First-principles data

* GaNiY2 (P2_1/m): r²SCAN volumetric mass density 5.82 g cm⁻³, energy above the convex hull of competing phases 43 meV atom⁻¹, cohesive energy E_c 4.46 eV per atom, N(E_F) 0.68 per eV per atom
* Ti3FeNaO8 (Cm): r2SCAN+U volumetric mass density 4.00 g cm⁻³, energy above the convex hull of competing phases 1 meV atom⁻¹; vs experiment: Ti3FeNaO8 (freudenbergite, C2/m): density 3.97 g/cm³ (calculated from X-ray cell)
* rhombohedral Al4C3 (R-3m): r²SCAN volumetric mass density 2.99 g cm⁻³, energy above the convex hull of competing phases -224 meV atom⁻¹, cohesive energy E_c 5.54 eV per atom; vs experiment: density 2.99 g/cm³ (theoretical density)
* Al2Ru3Ge (P-3m1): r²SCAN volumetric mass density 8.97 g cm⁻³, energy above the convex hull of competing phases -17 meV atom⁻¹, cohesive energy E_c 5.60 eV per atom, N(E_F) 0.54 per eV per atom